Simulation summary

## InGaZnO$_{4}$ [P2/m], nitrogen dopant on an oxygen site adjacent to a vacancy on the oxygen sublattice (N$_{O}$–V$_{O}$), ordered-cation model, O site with local environment Ga×2, Zn×2, mean 1.99 Å, and O site with local environment Ga×2, Zn×2, mean 2.03 Å, N↑ − N↓ equivalent to 1 μB at q = 0 and 0 μB at q = -1
r2SCAN results
remark: one charge is never the lowest (negative U); one charge would lose its carrier to a band; such values missed their lab check
Franck–Condon shift d$_{FC}$ in charge state 0, from the geometry of charge state -1: 0.92 eV
dimensionless Huang–Rhys coupling constant S for the defect relaxing in charge state 0 from its charge -1 geometry: 43
effective phonon energy ħΩ in charge state 0, along the 0/-1 configuration coordinate: 17 meV
effective phonon energy ħΩ in charge state -1, along the 0/-1 configuration coordinate: 20 meV
emission FWHM at 0 K for hole capture in charge state -1: 0.40 eV

## amorphous In-Ga-Zn oxide (In:Ga:Zn = 1:3:2), O atom (neighbours Ga at 1.85 Å (which has 4 O), Ga at 1.85 Å (4 O), Zn at 1.89 Å (3 O); 2.84 Å from the defect) at an O vacancy (charge 0; the missing O was bonded to 2 Ga and 1 Zn; nearest metals Ga at 1.5 Å, Ga at 1.8 Å, Zn at 2.7 Å, Ga at 3.4 Å and Zn at 3.5 Å), 1 eV broadening, energy scale calibrated to ZnO's measured peak
LAK with a full core hole on r²SCAN geometries results
remark: not checked against measurements; a learned potential made the glass
oxygen K-edge photoabsorption cross section at peak 1 of 2: 1.38 Mb
maximum cross-section σ$_{max}$ of O K-edge absorption peak 2 of 2: 0.36 Mb

## 4H-SiC(0001) with a monolayer of H (one on each outermost Si atom), etch step (*C)3SiH + Br(g) → (*C)3Si• + HBr(g) (Br• taking H), 0.98 nm² slab model
HSE06-D3(BJ)//r²SCAN+rVV10 results
remark: this method missed its lab check on barriers; no saddle was found; on the hexagonally stacked one of this polytype's two terraces; semilocal DFT tends to lower or remove radicals' barriers
reaction barrier measured from the adsorbed initial state: 0.61 eV

## rock salt GaN with Mg on 2.08% of the cation sites and O on 2.08% of the anion sites, stress-free, one quasi-random Ga47MgN47O cell
r²SCAN+rVV10 results
mean q$_{B}$(Ga): 1.77 e
mean q$_{B}$(Mg): 1.73 e
mean q$_{B}$(N): -1.77 e
mean q$_{B}$(O): -1.45 e

## gaseous Ta(OMe)4⁻, anion of: tetramethoxotantalum
ωB97M-V//ωB97X-D3(BJ) results
ground-state spin multiplicity (2S + 1): 1

## OH-terminated α-cristobalite SiO$_{2}$(101) bearing 4.9 single Si–OH groups per square nanometer, O atom (in C3H11HfO3Si; bonded to Si and Hf) of the adsorbed product of the step Hf-O-H* + SiMe3(NMe2) → Hf-O-SiMe3* + HNMe2 (earlier: HfCl4 binds at O-H and loses Cl as HCl, then H2O replaces the grafted group's Cl with OH, releasing HCl (three times)), coverage = 0.61/nm2
r²SCAN on r²SCAN+rVV10 geometries results
remark: the product may have lower forms
initial-state Bader charge of O (no core hole): -1.43 e
Bader charge on core-ionised O, counting the hole's positive charge: -0.82 e
ΔN$_{Bader}$ of the adsorbate (core-hole state minus ground state, overestimates charge transfer): 0.15

## unsupported 6-cation-layer Hf$_{0.5}$Zr$_{0.5}$O$_{2}$ (010) slab cleaved from the centrosymmetric orthorhombic Pbcn phase, Miller indices referred to a 4.9 × 5.7 × 5.2 Å cell, alternating Hf and Zr planes, 2 H$_{2}$O adsorbed per 26 Å² cell on each surface
one-shot HSE06 on r²SCAN+rVV10 orbitals and geometries results
remark: this method missed its lab check; it may have no barrier to the lower form; sensitive to the arrangement of H; only metastable; the k-mesh can miss a band edge
ionization energy from the bulk VBM at the surface with the higher vacuum level: 7.61 eV
depth of the bulk valence band maximum below the lower of the two surface vacuum levels: 7.03 eV

## dissociative (e,2e) reaction of gas-phase BOI leading to neutral BI and the O⁺ ion
ωB97M-V//ωB97X-D3(BJ) results
remark: not checked against measurements; unsure, as CCSD(T) disagrees
thermochemical threshold at 0 K: 22.32 eV